Calculated properties

| Compound | Case | Method | Remark | C–H bond length [Å] | Bonded C–C distance [Å] | Height h above the top non-H atom of the adsorbate-free slab [Å] |
|---|---|---|---|---|---|---|
| bare monoclinic HfO2(001) | C atom (in C6H16NSi; bonded to 3 H and C; one of 4 alike) of reacted SiH3(NiPr2) (split into C6H16NSi (on Hf and O) and H (on Hf)), coverage 0.95 per nm² | r²SCAN+rVV10 | the surface is metastable, as it has a lower form; other products may be lower | 1.09 | 1.53 | 4.2 |